Calculated properties

Q: What does HISS give for La3RuZn2 (P4/mmm) (-1.6% biaxial strain in the (001) plane)?
A: The density of states within about 0.2 eV of the Fermi level is 0.783 states/eV per atom, the energy relative to the unstrained cell is 3.076 meV/atom and the mean in-plane stress, positive in tension is -1.362 GPa.

Task: estimate the EAM (force field) result for TaPd (P4/mmm) (remark: doubtful: it relaxed to a cell whose proportions differ from the given one's by over 8%).
Answer: lowest optical phonon at the zone centre (negative if imaginary) 83.21 cm⁻¹

Q: What does HSE12s give for Ni6SnAs (P4/mmm)?
A: The density of states within about 0.2 eV of the Fermi level is 0.392 states/eV per atom.

Q: What does DFT-PBEsol give for Ni3PtAl4 (Pmmm) (remark: without LO-TO splitting)?
A: The top optical phonon is 360 cm-1.

Q: What does DFT-PBEsol give for NbTa4Mo (P3m1)?
A: The lowest optical phonon at the zone centre (negative if imaginary) is 108.6 cm⁻¹, the resistivity from phonons at 300 K (in the basal plane) is 17.49 μΩ cm, the resistivity from phonons at 300 K (along c) is 16.30 μΩ cm, the electron-phonon coupling constant λ is 0.701 and the electrons' mean free path at 300 K is 4.063 nm.

Q: What does DFT-HSE06 give for ordered Mo3Sn0.5Ge0.5 (Pm-3) (remark: doubtful: it includes the strain energy of another functional's geometry)?
A: The energy of formation is 0.0 eV/atom.

Task: estimate the PET-MAD-S 1.6 (machine-learned potential) result for In4AlAs4Sb (R3m).
Answer: elastic constant C44 22.51 GPa, Poisson's ratio (Hill average) 0.302, Vickers hardness (empirical estimate) 3.781 GPa, longitudinal speed of sound in a polycrystal 4.083 km/s, transverse speed of sound in a polycrystal 2.174 km/s and elastic Debye temperature 236.9 K

Q: What does DFT-HSE06 give for ZnCdCu4O6 (Pmm2)?
A: The calculated band gap is 0.0 eV.

Task: estimate the SevenNet-l3i5 (machine-learned potential) result for Ni2CuIn4 (I4/mmm).
Answer: volume 18 Å³/atom

Task: estimate the vdW-DF-C09 result for CdI2-type silicon disulfide.
Answer: calculated band gap 1.2 eV

Task: estimate the DFT-HSE06 result for ordered In0.5Al0.25Ga0.25S (I-42m) (keeping the In2AlGaSe4 lattice).
Answer: lowest optical phonon at the zone centre (negative if imaginary) -39.53 cm⁻¹

Q: What does rMS-RPBEl give for Sc2TiRh3 (Cmmm)?
A: The density of states within about 0.2 eV of the Fermi level is 0.720 states/eV per atom.

Q: What does PET-OMat-S (machine-learned potential) give for SrMg2PtIn (I4mm)?
A: The lowest optical phonon at the zone centre (negative if imaginary) is 67.35 cm⁻¹.

Task: estimate the DFT-HSE06 result for Mg4SSe2Te (Pmm2) (remark: without LO-TO splitting).
Answer: top optical phonon 346 cm-1

Task: estimate the HSE12 result for Na2MnSnSe4 (I-4).
Answer: calculated band gap 2.5 eV

Q: What does DFT-PBEsol give for Ba3In2As4 (C2/c)?
A: The bulk modulus is 40 GPa.